Hf(MeCp)2Me(OMe) adsorbed on dried amorphous SiO2, with strained, exposed Si and 1.4 free OH per nm², associative (non-dissociative) adsorption at 0.69 nm⁻²; r²SCAN+rVV10 (remark: one small patch, and a learned potential made the glass; the surface is metastable, as it has a lower form); deformation energy of the surface 1.97 eV; deformation energy of the adsorbate 1.52 eV; interaction energy of the deformed adsorbate and surface -5.63 eV; nonlocal dispersion term of the adsorption energy -0.90 eV
amorphous InGaZnO$_{4}$ generated with a cooling rate of 270 K/ps, In atom (bonded to 5 O; 3.08 Å from the defect) at interstitial H (charge +1; as a hydroxyl; nearest metals Zn at 2.5 Å, Ga at 2.6 Å, In at 2.6 Å, Zn at 2.9 Å and In at 3.1 Å); DFT-r2SCAN (remark: such values missed their lab check, which had only other elements; a learned potential made the glass); quadrupole coupling C_Q of ¹¹⁵In 253 MHz; field-gradient asymmetry η 0.49
Si$_{0.5}$Ge$_{0.5}$(001)-(2×1) with H background coverage around the reaction site, fully strained to Si (−2.0%), reaction Si2H6(g) → SiH3* + SiH3* (dissociative adsorption) at the two atoms of one dimer (bare Si and bare Si), 2.36 nm² surface cell; rev-vdW-DF2//r²SCAN+rVV10 (remark: not checked against measurements; one random arrangement of the alloy); adsorption energy before reaction (negative if bound) -0.40 eV; reaction energy (from the separated reactants to the product) -2.40 eV
initially bare Cu(111), after adsorbing 13.7 O per nm², removal of one surface atom as Cu(g), 0.66 nm² cell; r²SCAN+rVV10 (remark: not checked against measurements; a rebuilt layer, which a real surface needn't reach; an upper bound); removal energy (at the easiest site found, with any ligands taken from the surface) 4.38 eV
cleavage of the Ga–P bond by aqueous OH⁻ in the Ga(OH)$_{2}$(H$_{2}$O)-PH$_{2}$ cluster model of GaP, reactants plus 4 explicit H2O, etchant conc. 1 M, hydrolysis route; ωB97M-V/C-PCM//B3LYP-D4 (remark: this method missed its lab check; the change with temperature is unreliable; the vibrations don't confirm a saddle; the metal has fewer neighbors than in many solids, so may react far more easily than its film; the metal may hold too few waters; ωB97M-V's barriers on metals are below measured ones); log10 of the Eyring rate per bond in s⁻¹ (80 °C, 1 mol/L of etchant) -1.0
conversion of 4 IrCl(CO)$_{3}$ and 14 SiH$_{3}$Cl gas molecules into one formula unit of solid Ir$_{4}$Si$_{5}$ plus 9 SiCl$_{2}$, 12 CO and 21 H$_{2}$ in the gas phase; CCSD(T) with measured sublimation enthalpies and rev-vdW-DF2's formation energy of the solid; reaction enthalpy at 298 K 8.15 eV
amorphous In-Ga oxide (In:Ga = 1:1), O atom (bonded to 2 In and 1 Ga; 2.49 Å from the defect) at an O vacancy holding one H (charge +1; as H on metal; the missing O was bonded to 2 In and 2 Ga; nearest metals In at 2.2 Å, Ga at 2.4 Å, Ga at 2.4 Å, In at 2.8 Å and Ga at 3.4 Å); DFT-r2SCAN (remark: not checked against measurements; a learned potential made the glass; without the cell's charged background, about 0.2 eV higher per unit of positive charge; with the core hole its sign may differ); initial-state O 1s binding-energy shift (relative to its element's mean in the defect-free film) 0.28 eV; initial-state O 1s binding-energy shift (relative to the same atom without the defect) 0.13 eV
strained Si(001)-2x1:Cl (+3.0% in-plane, negative for compression), reaction H(g) + Cl* → HCl(g) (abstraction by a radical) at a surface Si atom, 2.51 nm² surface cell; HSE06-D3(BJ)//r²SCAN+rVV10 (remark: r2SCAN+rVV10 missed its lab check on barriers); activation barrier (from the adsorbed state) 0.36 eV; transition-state energy (relative to the separated reactants) 0.34 eV; reverse barrier (from the adsorbed products) 0.93 eV; overall barrier (largest rise from any state to a later one, desorption included) 0.36 eV
planar-constrained hexagonal h-AlN with 16.7% of the cations replaced by Lu, in-plane lattice fixed to that of wurtzite (0001) at -1% biaxial strain, one Al$_{40}$Lu$_{8}$N$_{48}$ special quasirandom structure; r²SCAN+rVV10 (remark: not checked against measurements); energy relative to the wurtzite film 456.0 meV per formula unit
gaseous TaH2; ωB97M-V//PBE0-D3(BJ); ground-state spin multiplicity 4
otherwise H-passivated Ge(001)-2×1 surface, reaction SiH3* → SiH* + H2(g) (elimination from an adsorbed fragment; the group's H leaves with one of its own H atoms) at the two atoms of one dimer (Ge-SiH3 and Ge-H), 2.56 nm² surface cell; ωB97M-V//r²SCAN+rVV10 with a CCSD(T) cluster correction (remark: not checked against measurements); reaction energy (to the separated products) 2.09 eV; reaction energy (to the adsorbed products, before desorption) 2.04 eV; desorption energy of the gaseous product 0.05 eV
substrate-free HfO$_{2}$ film with a thickness of 2 cation layers, cut parallel to the (111) plane of the polar Pca21 crystal, polar axis: c, supercell: 1x2, area: 90 Å², O²⁻ moved from − face to + face: 1 per supercell, face signs: as-cut polarization; HSE06 on r²SCAN+rVV10 geometries (remark: not checked against measurements; the film left that phase as it relaxed, and what it became depends on the search; the k-mesh can miss a band edge); ionisation energy (polarization's positive face) 7.47 eV; ionisation energy (polarization's negative face) 7.97 eV; electron affinity (polarization's positive face) 2.02 eV; electron affinity (polarization's negative face) 2.52 eV; theoretical band gap (counting any surface states) 5.5 eV
B19 MoIr, structure optimized with r2SCAN, axes chosen so that c > a > b; LAK + Boltzmann transport with a constant mean free path (remark: not checked against measurements); transverse orbital magnetoresistance Δρ/ρ (averaged over three axes, with field times mean free path at 100 T nm) 0.91 %; transverse orbital magnetoresistance Δρ/ρ (averaged over three axes, with field times mean free path at 1000 T nm) 20 %; longitudinal orbital magnetoresistance Δρ/ρ (averaged over three axes, with field times mean free path at 100 T nm) 0.23 %; longitudinal orbital magnetoresistance Δρ/ρ (averaged over three axes, with field times mean free path at 1000 T nm) 4.9 %
one Xe atom on free-standing graphene with a six-atom hole (one ring) whose 6 rim atoms are replaced by O; transition-state theory on rev-vdW-DF2 on r²SCAN+rVV10 geometries (remark: not checked against measurements; rough, by a factor of ten or more; no tunnelling); log10 of the rate of crossing the barrier through the sheet in s⁻¹ (per opening, from the gas at 1 bar, 25 °C) -19.8; log10 of the rate of crossing the barrier through the sheet in s⁻¹ (per opening, from the gas at 1 bar, 400 °C) -5.6
amorphous indium gallium zinc oxide with an atomic ratio of In:Ga:Zn = 4:1:1, O atom (bonded to 3 In; 2.59 Å from the defect) at an O vacancy (charge +2; the missing O was bonded to 3 In and 1 Ga; nearest metals In at 2.2 Å, In at 2.4 Å, Ga at 2.6 Å, In at 2.8 Å and In at 3.8 Å); DFT-r2SCAN (remark: such values missed their lab check; a learned potential made the glass; the sign means little, as η is near 1); quadrupole coupling C_Q of ¹⁷O 4.90 MHz; field-gradient asymmetry η 1
SrPtSi in P213, r2SCAN structure; HSE06 + Boltzmann transport with a constant mean free path (remark: not checked against measurements); transverse orbital magnetoresistance Δρ/ρ (averaged over three axes, with field times mean free path at 100 T nm) 1.1 %; transverse orbital magnetoresistance Δρ/ρ (averaged over three axes, with field times mean free path at 1000 T nm) 45 %; longitudinal orbital magnetoresistance Δρ/ρ (averaged over three axes, with field times mean free path at 100 T nm) 0.67 %; longitudinal orbital magnetoresistance Δρ/ρ (averaged over three axes, with field times mean free path at 1000 T nm) 12 %
Ge$_{4}$Se$_{3}$S in P$\bar{1}$, copper interstitial (Cu$_{i}$), atomically ordered alloy, each species in equilibrium with its pure elemental phase; rev-vdW-DF2 with HSE06 band edges (remark: a lower state may be missing; not checked against measurements); formation energy with Fermi level in mid gap 0.78 eV; most stable charge with Fermi level in mid gap 1 e
cubic GaAs, substitutional oxygen on the arsenic site neighboring a hydrogen interstitial (O$_{As}$–H$_{i}$), ground-state configuration in each charge state; DD-r²SCAN; transition level above valence band (+2/0) 0.28 eV; pressure coefficient of the transition level's height above the valence band (+2/0) -69 meV/GPa; pressure coefficient of the transition level's depth below the conduction band (+2/0) 183 meV/GPa
an adatom of Ti on free-standing monolayer SnO; r²SCAN+rVV10 (remark: the same atoms are lower as another defect; such values missed their lab check); transition level above valence band (+2/+1) 0.61 eV; transition level below conduction band (+2/+1) 2.81 eV; transition level relative to the vacuum level (+2/+1) -5.25 eV; transition level above valence band (+1/0) 1.81 eV; transition level below conduction band (+1/0) 1.61 eV; transition level relative to the vacuum level (+1/0) -4.04 eV
InGaZnO$_{4}$:Zr (R3m) at a doping concentration of 4.9×10²⁰ cm⁻³ (4% of Ga replaced), layered Ga/Zn ordering, periodically repeated neutral impurities, r2SCAN lattice of the pure host crystal, spin-orbit coupling not included; DFT-r2SCAN (remark: the same calculation in HSE06 missed its lab check); Fermi level above the valence band edge 2.556 eV; rise of the absorption edge 0.814 eV; optical effective mass of the electrons 0.360 m_e; unscreened plasma energy 1.37 eV
Sc replacing Al at the 180° (11$\bar{2}$0) DW in wurtzite-phase AlN, armchair IDB, q = 0, 1 defect per 107 Å² of wall, rigid planar wall motion; r²SCAN on r²SCAN+rVV10 geometries (remark: not checked against measurements); barrier for the wall to step through the defect (easier direction) 1.885 eV; barrier for the wall to step through the defect (harder direction) 1.885 eV; highest overall climb for the wall to pass the defect (easier direction) 2.108 eV; highest overall climb for the wall to pass the defect (harder direction) 2.108 eV; barrier for the same area of wall without the defect 2.048 eV
amorphous indium gallium zinc oxide with an atomic ratio of In:Ga:Zn = 3:1:1, Zn atom (bonded to 4 O at 1.88 to 2.07 Å), pristine, quenched model 2; LAK on r²SCAN geometries (remark: such values missed their lab check; a learned potential made the glass); quadrupole coupling C_Q of ⁶⁷Zn 23.4 MHz
a-Ga$_{2}$O$_{3}$, 15 non-hydroxyl O atoms (those within 4 Å of the defect) at interstitial H (charge +1; as a hydroxyl; nearest metals Ga at 2.4 Å, Ga at 2.5 Å, Ga at 2.6 Å, Ga at 2.7 Å and Ga at 3.2 Å); DFT-r2SCAN (remark: not checked against measurements; a learned potential made the glass; without the cell's charged background, about 0.2 eV higher per unit of positive charge); mean initial-state O 1s binding-energy shift (relative to the same atoms without the defect) 0.14 eV
planar-constrained hexagonal h-Al$_{0.83}$Sc$_{0.17}$N with 4.17% of the cations replaced by La, 0 GPa, Al$_{38}$Sc$_{8}$La$_{2}$N$_{48}$ quasirandom supercell, single configuration; HSE06 on r²SCAN+rVV10 geometries (remark: not checked against measurements); highest filled level relative to the wurtzite phase's (aligned at the anions) 0.85 eV; lowest empty level relative to the wurtzite phase's (aligned at the anions) -0.09 eV